Simulation summary

* LuRh₂(111) [Fd3̄m] on a BeSiN₂(010) [Pna2₁] substrate: r2SCAN+rVV10 closest atomic contact across the interface 2.27 Å, interface dipole potential step ΔV -0.31 eV
* Ni3Si on Si(111), with segregated Zn: r²SCAN specific interface energy γ_i 0.52 J/m^2